Simulation summary

Task: estimate the r2SCAN+rVV10 result for Mg3CaTe4 in P4/mmm.
Answer: enthalpy of formation -1.20 eV per atom

Task: estimate the DFT-r2SCAN result for NaHgP in P63/mmc.
Answer: enthalpy of formation -0.29 eV per atom